Calculated properties

Q: What does hybrid DFT (HSE06) give for Mo substituting for Ge in stannite Cu2CdGeSe4 [I-42m] (1 in 5) (remark: doubtful: it includes the strain energy of another functional's geometry)?
A: The substitutional energy is 0.84 eV.

Q: What does DFT (PBEsol) give for Co substituting for Nb in Sr2AlNbO6 [Fm-3m] (1 in 4)?
A: The substitutional energy is 8.50 eV.

Q: What does hybrid DFT (HSE06) give for In substituting for Zn in Pd7ZnSb2As2 [C2/m] (1 in 4)?
A: The substitutional energy is -0.70 eV.

Q: What does DFT (PBEsol) give for Se at the Ge position in chalcopyrite ZnGeAs2 (substitution level 1/8)?
A: The substitutional energy is 1.65 eV.

Task: estimate the MACE-MPA-0 (machine-learned potential) result for Mn at the Co position (site 1 of 2) in G-phase Ti6Co7Al16 (substitution level 1/7).
Answer: substitutional energy 1.31 eV

Task: estimate the r2SCAN+rVV10 result for Si substituting for Ga in ZrAuGa [Pnma] (1 in 8) (remark: doubtful: it includes the strain energy of another functional's geometry).
Answer: substitutional energy -0.13 eV

Task: estimate the PBEsol+D3 result for Se at the Te position in Rb2ZnTe2 [Ibam] (substitution level 1/12) (remark: doubtful: it includes the strain energy of another functional's geometry).
Answer: substitutional energy -0.54 eV

Task: estimate the r2SCAN+D3(BJ)-ATM result for Ba at the La position in orthorhombic LaLuO3 (substitution level 1/8).
Answer: substitutional energy 3.91 eV

Q: What does MACE-MPA-0 (machine-learned potential) give for Zn at the Ti position in B11 TiAu (substitution level 1/16)?
A: The substitutional energy is 0.92 eV.

Task: estimate the hybrid DFT (HSE06) result for As at the Si position in wurtzite-stannite Cu2HgSiS4 (substitution level 1/4) (remark: doubtful: it includes the strain energy of another functional's geometry).
Answer: substitutional energy 3.17 eV

Q: What does BEEF-vdW give for Pt at the Ru position in MgLa4Ru [F-43m] (substitution level 1/4) (remark: doubtful: it includes the strain energy of another functional's geometry)?
A: The substitutional energy is -1.57 eV.

Q: What does hybrid DFT (HSE06) give for Cd at the Ga position (site 2 of 2) in InGa4Te7 [Pmn21] (substitution level 1/8) (remark: doubtful: the run may have ended in a false, metastable or unconverged electronic or spin state)?
A: The substitutional energy is -0.13 eV.

Task: estimate the DFT (PBEsol) result for Sb substituting for Cu in Cu2ZnSiS4 [Pmn21] (1 in 8).
Answer: substitutional energy 3.12 eV

Q: What does DFT (r2SCAN) give for Al at the Ir position in L10 VIr (substitution level 1/16)?
A: The substitutional energy is -0.10 eV.

Task: estimate the hybrid DFT (HSE06) result for Si substituting for In (site 7 of 7) in In7NP3As3 [Imm2] (1 in 14) (remark: doubtful: it includes the strain energy of another functional's geometry).
Answer: substitutional energy 1.00 eV

Q: What does SevenNet-0 (machine-learned potential) give for Pb substituting for Zr in Hf3Zr3NbN8 [R-3m] (1 in 6)?
A: The substitutional energy is 5.75 eV.